Calculated properties

Formula & Symmetry & System & Theory & Remark & Result \\
\hline
Nb/Cu(100) (single adatom) & - & - & RPBE & the same calculation in r2SCAN+rVV10 missed its lab check on metal adatoms & adsorption energy from the free atom (negative if bound) -3.222 eV \\
CH$_3$OH adsorbed on the Ir(111) surface with 1.9 preadsorbed Cp ligands per nm² & - & in-plane cell area 1.61 nm² & optB88-vdW//rev-vdW-DF2 & the same calculation in rev-vdW-DF2 missed its lab check on clean surfaces; the layer has a lower arrangement that the search missed; the clean surface's cell may differ in width; it binds differently on the clean surface & change in adsorption energy from the clean surface (positive if weaker) 0.10 eV \\
amorphous In-Zn oxide (In:Zn = 5:1) & - & O atom (bonded to 3 In; to 4 In without the defect; 2.61 Å from the defect) at an O vacancy holding one H (charge +1; as H on metal; the missing O was bonded to 3 In; nearest metals In at 1.9 Å, In at 2.0 Å, In at 2.1 Å, In at 3.6 Å and In at 3.7 Å) & r²SCAN & such values missed their lab check; a learned potential made the glass & quadrupole coupling C_Q of ¹⁷O 4.11 MHz; field-gradient asymmetry η 0.46 \\
a-InZnO (In:Zn = 2:1) & - & In atom (bonded to 6 O; 3.81 Å from the defect) at an O vacancy holding two H (charge 0; as two H on metals; the missing O was bonded to 4 In; nearest metals In at 1.9 Å, In at 2.1 Å, In at 2.4 Å, In at 2.6 Å and In at 3.4 Å) & r²SCAN & such values missed their lab check, which had only other elements; a learned potential made the glass & quadrupole coupling C_Q of ¹¹⁵In 224 MHz; field-gradient asymmetry η 0.80 \\
Y-doped InP (F-43m, 6.1×10²⁰ cm⁻³, 3.12% of In sites substituted) & - & ordered doping with neutral centers, lattice parameters constrained to undoped r2SCAN+rVV10 values, excluding spin-orbit coupling & LAK on r2SCAN geometries & not checked against measurements & number of free carriers per dopant in the host's bands 0.00 \\
tungsten diffusion in the Rh lattice & - & - & r²SCAN & this method missed its lab check & activation energy including any defect formation 4.17 eV \\
H$_2$ adsorbed on a Ru(10$\bar{1}$5) slab already carrying 2.4 Me-amd per nm² & - & 1.69 nm² cell, Me-amd: N,N'-dimethylacetamidinate & RPBE//rev-vdW-DF2 & the same calculation in rev-vdW-DF2 missed its lab check on clean surfaces; an adsorbed state may be short-lived; it may split as it lands & adsorption energy (negative if bound) -0.11 eV \\
bare Co(0001) & - & ordered monolayer of the carboxylic acid C7H5F9O2 (R-COOH → RCOO* + ½ H2, R = 1H,1H,2H,2H-perfluorohexyl), 3.17 molecules per nm², 1 per cell & rev-vdW-DF2 & this kind of calculation missed its lab check & monolayer thickness (from the uncoated surface's top atom to the molecules', not counting H) 9.3 Å \\
gaseous InMe3(CO) & - & name: carbonyltrimethylindium & binary-encounter-Bethe (BEB) theory on G0W0 levels//ωB97X-D3(BJ) & not checked against measurements & total electron-impact ionization cross section at 10 eV 0.309 Å²; total electron-impact ionization cross section at 12 eV 0.983 Å²; total electron-impact ionization cross section at 15 eV 2.75 Å²; total electron-impact ionization cross section at 20 eV 6.46 Å²; total electron-impact ionization cross section at 30 eV 12.0 Å²; total electron-impact ionization cross section at 50 eV 16.6 Å² \\
a-GaZnO (Ga:Zn = 2:1) & - & O atom (bonded to 2 Ga and 1 Zn at 1.82 to 1.91 Å), quenched, defect-free, sample ID 8 & r2SCAN with semicore states & such values missed their lab check; a learned potential made the glass & quadrupole coupling C_Q of ¹⁷O 4.47 MHz \\
amorphous In-Ga-Zn-O (In:Ga:Zn = 2:1:3) & - & In atom (bonded to 5 O and 1 H; to 5 O without the defect; 1.88 Å from the defect) at interstitial H (charge -1; as H on metal; nearest metals Zn at 1.9 Å, In at 1.9 Å, Zn at 2.1 Å, Zn at 2.2 Å and In at 3.4 Å) & r²SCAN & not checked against measurements; a learned potential made the glass; usually not the lowest form at this charge; includes a lasting rearrangement of the glass; without the cell's charged background, about 0.2 eV higher per unit of positive charge; with the core hole its sign may differ & initial-state In 1s binding-energy shift (relative to its element's mean in the defect-free film) -0.29 eV; initial-state In 1s binding-energy shift (relative to the same atom without the defect) -0.45 eV \\
cubic rhodium aluminide (RhAl) & Pm$\bar{3}$m, no. 221 & tin atom occupying a rhodium lattice site (Sn$_{\mathrm{Rh}}$) & RPBE on r2SCAN geometries & not checked against measurements; may not be converged with the cell's size & solution energy (against bulk Sn and bulk Rh) 4.71 eV \\
silicon (Si) & - & aluminum interstitial (Al$_{\mathrm{i}}$), 1 × 10²⁰ cm⁻³ defects in the +2 charge state, 1 unpaired electron each, at 300 K in the relaxation time approximation, excluding scattering by free carriers & r2SCAN + T-matrix and Boltzmann transport & this method missed its lab check on dopants that give free carriers; leaves out scattering by the defect's spin or reorientation & phonon frequency (below which 50% of the heat is carried) 1.9 THz; phonon mean free path (below which 50% of the heat is carried) 1200 nm \\
SiO$_2$/Si(110) stack & - & O atom (bonded to 2 Si at 1.62 Å with an angle of 132°; 3.3 Å from the defect's centre; 2.5 Å into the amorphous SiO2 from the interface) at a Si dangling bond (backed by three Si, a centre of the Pb family) with added F (charge 0; 0.1 Å into the Si from the interface) in a stack & PBEsol ΔSCF on HSE06 geometries & atoms' shifts narrowly missed their lab check; one small model of the interface & core-level O 1s binding-energy shift (relative to the mean line inside the amorphous SiO2 without the defect) -0.36 eV; initial-state part of the O 1s shift (relative to the mean line inside the amorphous SiO2 without the defect) -0.12 eV; final-state (screening) part of the O 1s shift (relative to the mean line inside the amorphous SiO2 without the defect) -0.24 eV \\
Fe/Mo(211) (single adatom) & - & - & RPBE & the same calculation in r2SCAN+rVV10 missed its lab check on metal adatoms & adsorption energy from the free atom (negative if bound) -4.023 eV \\
monoclinic IGZO (InGaZnO$_4$) & P2/m, no. 10 & magnesium atom occupying a zinc lattice site adjacent to a tungsten atom occupying an indium lattice site (Mg$_{\mathrm{Zn}}$–W$_{\mathrm{In}}$), Ga and Zn ordered in rows, charge +2, spin 1/2, on the In site with 6 O at a mean 2.19 Å, about C1 symmetry, nucleus: Mg with 5 O at 1.95 to 2.18 Å, part of the defect, 3.6 Å from the atom with the most spin & r2SCAN on HSE06 geometries & sensitive to the k-mesh & quadrupole coupling eQVzz/h of ²⁵Mg 6.16 MHz; net spin on the atom (in its Voronoi cell) 0.000 electrons \\
beta-gallium oxide & - & beryllium atom occupying a gallium lattice site adjacent to a germanium atom occupying a gallium lattice site (Be$_{\mathrm{Ga}}$–Ge$_{\mathrm{Ga}}$), charge +1, spin 1/2, on the Ga site with 4 O at a mean 1.84 Å and the Ga site with 4 O at a mean 1.84 Å, about C1 symmetry, nucleus: Ga with 4 O at 1.84 to 1.87 Å, 3.35 Å from the atom with the most spin & HSE & - & quadrupole coupling eQVzz/h of ⁶⁹Ga 22.0 MHz; field-gradient asymmetry η 0.20; net spin on the atom (in its Voronoi cell) 0.000 electrons \\
amorphous In-Zn oxide (In:Zn = 1:2) & - & O atom (neighbours Zn at 1.96 Å (which has 4 O), Zn at 2.09 Å (4 O), Zn at 2.10 Å (4 O), In at 2.21 Å (5 O); 3.03 Å from the defect) at an O vacancy (charge +2; the missing O was bonded to 4 Zn; nearest metals Zn at 2.0 Å, Zn at 2.4 Å, Zn at 2.8 Å, Zn at 2.8 Å and Zn at 3.1 Å), 1 eV broadening, energy scale calibrated to ZnO's measured peak & LAK with a full core hole on r2SCAN geometries & such values missed their lab check; a learned potential made the glass; includes a lasting rearrangement of the glass & onset of the O K-edge absorption (where the cross-section reaches 0.25 Mb) 531.50 eV; centroid of the O K-edge absorption (over 528 to 548 eV) 538.22 eV; peak energy of the O K-edge absorption (1st of 4 peaks) 533.6 eV; peak energy of the O K-edge absorption (2nd of 4 peaks) 537.1 eV; peak energy of the O K-edge absorption (3rd of 4 peaks) 542.8 eV; peak energy of the O K-edge absorption (4th of 4 peaks) 545.2 eV \\
bare θ-TaN(0001), ending in Ta & - & O atom (in C3H7O; bonded to C, and to 3 Ta of the surface) of reacted iPrOH (split into C3H7O (on Ta) and H (on Ta)), 1.12 nm⁻² coverage & PBEsol ΔSCF on r2SCAN+rVV10 geometries & its lab check passed, but had no case like this; the surface is metastable, as it has a lower form; other products may be lower & core-level O 1s binding energy (from the Fermi level, calibrated to one measured line) 532.72 eV \\
bixbyite indium oxide & Ia$\bar{3}$, no. 206 & iridium atom occupying an indium lattice site (Ir$_{\mathrm{In}}$), In site, CN = 6 (O), d$_{avg}$ = 2.18 Å, M = 1 μB (q = +1), 0 μB (q = 0) & r²SCAN & the host also self-traps holes; such energies were too low in their lab check & vertical emission energy if radiative (hole capture at charge 0) 0.95 eV \\
alpha-alumina & - & lead atom occupying an aluminum lattice site (Pb$_{\mathrm{Al}}$), M$_{tot}$ = 0 μ_B at q = +1, M$_{tot}$ = 1 μ_B at q = 0 & DD-r2SCAN & such values missed their lab check & vertical emission energy if radiative (electron capture at charge +1) 3.21 eV; vertical photoionization energy (electron release from charge 0) 6.50 eV; vertical emission energy if radiative (hole capture at charge 0) 3.65 eV; vertical photoionization energy (hole release from charge +1) 6.94 eV \\
SiF$_3$–NHBH$_2$ + H2O (aqueous Si–N cleavage assisted by H$_3$PO$_4$, SiBN cluster model) & - & 1 M etchant, 3 more waters treated explicitly, associative channel & PBE0-D3(BJ)/SMD//B3LYP-D4 & this method missed its lab check; the change with temperature is unreliable; ωB97M-V's Si-N barriers are far below those from measured etch rates & log10 of the Eyring rate per bond in s⁻¹ (80 °C, 1 mol/L of etchant) 2.4; log10 of the Eyring rate per bond in s⁻¹ (160 °C, 1 mol/L of etchant) 2.3 \\
a-InGaO (In:Ga = 2:1) & - & O atom (bonded to 3 In at 2.11 to 2.18 Å), quenched, defect-free, sample ID 7 & LAK on r2SCAN geometries & such values missed their lab check; a learned potential made the glass & quadrupole coupling C_Q of ¹⁷O 5.53 MHz \\
reaction Cu(dmap)2* → Cu(dmap)* + dmap* on Al-terminated θ-CuAl2(001) & - & dmap: 1-dimethylamino-2-propoxide & harmonic transition-state theory on optB88-vdW//rev-vdW-DF2 & the same calculation in rev-vdW-DF2 missed its lab check on barriers & log10 of the backward rate constant in s⁻¹ (300 °C, per site at unit coverages) 3.0; log10 of the reaction probability per collision from the gas (300 °C) 0.0 \\